We ran r2SCAN+rVV10 on one Si atom on free-standing pristine monolayer 1H-WSe2 (remark: not checked against measurements) and found that its further energy gain over its best ordinary site (at a site where it displaces an atom of the sheet, at coarser settings) is 1.41 eV.

When the reaction Cl* + H* → HCl(g) (recombinative desorption) at facing atoms of two dimer rows (Ge-Cl and Ge-H) on clean Ge(001)-(2×1) apart from the reaction site (periodic surface cell, 2.56 nm²) is calculated with r2SCAN+rVV10, the transition-state interatomic distance of the Cl–H bond made in the reaction is 1.53 angstrom, the transition-state interatomic distance of the Ge–H bond broken in the reaction is 1.91 angstrom, the transition-state interatomic distance of the Ge–Cl bond broken in the reaction is 2.73 angstrom and the lower bound on the imaginary frequency of the transition state is 411 1/cm.

We ran RPBE on rescaled r2SCAN geometries on a free-standing 5.01 nm thick (100) film of Ir (space group Fm-3m) (26 atomic layers) (remark: this method missed its lab check on elements' work functions) and found that its workfunction ϕ is 5.41 eV.

When Al$_{0.86}$B$_{0.14}$N (wurtzite, bulk) (ordered alloy with zigzag chains of the rarer cation, stress-free) is calculated with RPBE on r2SCAN+rVV10 geometries (remark: not checked against measurements), the calculated E$_{gap}$ is 4.58 eV.